Computed values

Calculations on LiCr2Te4 in C2/m with PBE yield a calculated band gap of 0.0 eV.